zinc blende Ge0.5Si0.5 in F-43m, rhenium on the silicon site; r2SCAN; closest rhenium–germanium distance, charge state +1: 2.46 Å; rhenium displacement from the lattice site in the +1 charge state: 0.11 Å; closest rhenium–germanium distance, charge state 0: 2.42 Å; rhenium displacement from the lattice site in the 0 charge state: 0.09 Å